## c-boron nitride, Mn-for-B substitution, charge +2, spin 1, about Td symmetry, nucleus: B with 4 N at 1.56 to 1.58 Å, 4.44 Å from the atom with the most spin, mean of 12 alike
HSE06 hybrid DFT results
remark: in a test radical the isotropic part was over 25% off the all-electron value
isotropic ¹¹B hyperfine coupling a: 0.07 MHz
axial ¹¹B hyperfine coupling b (A∥ = a + 2b): 0.30 MHz